## Ti3SiC2 (space group P63/mmc), Re migration by the interstitial mechanism
DFT (r2SCAN) results
remark: not checked against measurements
migration barrier within the (001) plane: 1.35 eV
upper bound on the barrier to 3D long-range migration, E_m: 8.95 eV
transition-state solution energy of Re, highest saddle, vs. elemental bulk Re: 2.91 eV

## hafnium diboride (space group P6/mmm), diffusion of interstitial lithium
PBEsol on r2SCAN geometries results
remark: not checked against measurements
migration barrier within the (001) plane: 0.73 eV
3D migration barrier: 1.74 eV

## ScAl (space group Pm3̄m), vacancy-mediated platinum diffusion, Sc-site substitutional–vacancy pair, vacancy also on the Sc site
DFT (r2SCAN) results
remark: not checked against measurements; the whole cell distorts, so it may depend on the cell's size; an upper bound; activation energies built on it missed their lab check
3D migration barrier: 1.12 eV
highest transition-state energy among the impurity hops, referenced to the ground-state impurity–vacancy complex: 1.05 eV

## niobium metal (space group Im3̄m), diffusion of interstitial chromium
DFT (r2SCAN) results
remark: not checked against measurements; activation energies built on it missed their lab check
3D migration barrier: 0.13 eV